Q: What does HSE give for Zr$_2$MoC (P-6m2, no. 187)?
A: The calculated bandgap is 0.00 eV.

Q: What does HISS give for Ba6Na2CdIn3 (Immm)?
A: The calculated bandgap is 0.00 eV.

Q: What does SOGGA11 give for Hg2ZnSeTe2 (Imm2) (-3.6% uniaxial strain along [100], other dimensions held)?
A: The calculated bandgap is 0.32 eV.

Q: What does HSE06+D3(BJ) give for Nb$_4$TeSe (Imma, no. 74)?
A: The calculated bandgap is 0.00 eV.